Simulation summary

## gas-phase reaction Te(tBu)2 + HF → Te(tBu)F + isobutane
PBE0-D3(BJ) results
magnitude of the imaginary vibrational frequency at the first-order saddle point: 1426 1/cm
transition-state F-H bond length (bond being broken): 1.202 Å
transition-state Te-C bond length (bond being broken): 2.655 Å
C-H distance of the forming bond at the TS: 1.383 Å
Te-F distance of the forming bond at the TS: 2.339 Å

## gas-phase reaction Si(NMe2)3(NiPr2) → Si(NHiPr)(NMe2)3 + propene
PBE0-D3(BJ) results
magnitude of the imaginary vibrational frequency at the first-order saddle point: 855 1/cm
transition-state C-H bond length (bond being broken): 1.729 Å
transition-state N-C bond length (bond being broken): 1.585 Å
N-H distance of the forming bond at the TS: 1.129 Å

## gas-phase reaction MoOF4 + NH3 → MoOF3(NH2) + HF
PBE0-D3(BJ) results
magnitude of the imaginary vibrational frequency at the first-order saddle point: 199 1/cm
transition-state N-H bond length (bond being broken): 1.477 Å
transition-state Mo-F bond length (bond being broken): 2.549 Å
F-H distance of the forming bond at the TS: 1.009 Å
Mo-N distance of the forming bond at the TS: 2.078 Å

## gas-phase reaction InH3 + HF → InH2F + H2
PBE0-D3(BJ) results
magnitude of the imaginary vibrational frequency at the first-order saddle point: 996 1/cm
transition-state F-H bond length (bond being broken): 1.201 Å
transition-state In-H bond length (bond being broken): 1.982 Å
length of the incipient H-H bond at the saddle point: 1.003 Å
In-F distance of the forming bond at the TS: 2.207 Å

## gas-phase reaction SeCl2 + NH3 → SeCl(NH2) + HCl
PBE0-D3(BJ) results
magnitude of the imaginary vibrational frequency at the first-order saddle point: 692 1/cm
transition-state N-H bond length (bond being broken): 1.305 Å
transition-state Se-Cl bond length (bond being broken): 2.936 Å
Cl-H distance of the forming bond at the TS: 1.524 Å
Se-N distance of the forming bond at the TS: 1.881 Å

## gas-phase reaction MoI3 + NH3 → MoI2(NH2) + HI
PBE0-D3(BJ) results
magnitude of the imaginary vibrational frequency at the first-order saddle point: 394 1/cm
transition-state N-H bond length (bond being broken): 1.728 Å
transition-state Mo-I bond length (bond being broken): 3.247 Å
I-H distance of the forming bond at the TS: 1.705 Å
Mo-N distance of the forming bond at the TS: 1.970 Å

## gas-phase reaction GaH2(NiPr2) → GaH2(NHiPr) + propene
PBE0-D3(BJ) results
magnitude of the imaginary vibrational frequency at the first-order saddle point: 1273 1/cm
transition-state C-H bond length (bond being broken): 1.662 Å
transition-state N-C bond length (bond being broken): 1.555 Å
N-H distance of the forming bond at the TS: 1.171 Å

## gas-phase reaction PH2(NEtMe) → PH2(NHMe) + C2H4
PBE0-D3(BJ) results
magnitude of the imaginary vibrational frequency at the first-order saddle point: 1111 1/cm
transition-state C-H bond length (bond being broken): 1.730 Å
transition-state N-C bond length (bond being broken): 1.590 Å
N-H distance of the forming bond at the TS: 1.141 Å

## gas-phase reaction SnCl3(NEtMe) → SnHCl3 + MeN=CHMe
PBE0-D3(BJ) results
magnitude of the imaginary vibrational frequency at the first-order saddle point: 943 1/cm
transition-state C-H bond length (bond being broken): 1.719 Å
transition-state Sn-N bond length (bond being broken): 2.126 Å
Sn-H distance of the forming bond at the TS: 1.923 Å

## gas-phase reaction Mg(NMe2)2 + NH3 → Mg(NH2)(NMe2) + HNMe2
PBE0-D3(BJ) results
magnitude of the imaginary vibrational frequency at the first-order saddle point: 1177 1/cm
transition-state N-H bond length (bond being broken): 1.268 Å
transition-state Mg-N bond length (bond being broken): 2.056 Å
N-H distance of the forming bond at the TS: 1.367 Å
Mg-N distance of the forming bond at the TS: 2.064 Å

## gas-phase reaction SiH2Me2 + HF → SiH2MeF + CH4
PBE0-D3(BJ) results
magnitude of the imaginary vibrational frequency at the first-order saddle point: 960 1/cm
transition-state F-H bond length (bond being broken): 1.220 Å
transition-state Si-C bond length (bond being broken): 2.136 Å
C-H distance of the forming bond at the TS: 1.309 Å
Si-F distance of the forming bond at the TS: 1.994 Å

## gas-phase reaction Mg(NEtMe)2 → MgH(NEtMe) + MeN=CHMe
PBE0-D3(BJ) results
magnitude of the imaginary vibrational frequency at the first-order saddle point: 498 1/cm
transition-state C-H bond length (bond being broken): 1.835 Å
transition-state Mg-N bond length (bond being broken): 2.090 Å
Mg-H distance of the forming bond at the TS: 1.815 Å

## gas-phase reaction As(NMe2)3 → AsH(NMe2)2 + MeN=CH2
PBE0-D3(BJ) results
magnitude of the imaginary vibrational frequency at the first-order saddle point: 543 1/cm
transition-state C-H bond length (bond being broken): 2.141 Å
transition-state As-N bond length (bond being broken): 2.079 Å
As-H distance of the forming bond at the TS: 1.865 Å

## the gas-phase reaction Mo(NEt2)5 → Mo(NHEt)(NEt2)4 + C2H4
PBE0-D3(BJ) results
magnitude of the imaginary vibrational frequency at the first-order saddle point: 1496 1/cm
transition-state C-H bond length (bond being broken): 1.628 Å
transition-state N-C bond length (bond being broken): 1.511 Å
N-H distance of the forming bond at the TS: 1.189 Å

## the gas-phase reaction BiH2(SMe) → BiH + MeSH
PBE0-D3(BJ) results
magnitude of the imaginary vibrational frequency at the first-order saddle point: 881 1/cm
transition-state Bi-H bond length (bond being broken): 1.947 Å
transition-state Bi-S bond length (bond being broken): 2.682 Å
S-H distance of the forming bond at the TS: 1.658 Å

## gas-phase reaction Hf(iBu)(NMe2)3 → HfH(NMe2)3 + Me2C=CH2
PBE0-D3(BJ) results
magnitude of the imaginary vibrational frequency at the first-order saddle point: 196 1/cm
transition-state C-H bond length (bond being broken): 1.933 Å
transition-state Hf-C bond length (bond being broken): 2.502 Å
Hf-H distance of the forming bond at the TS: 1.897 Å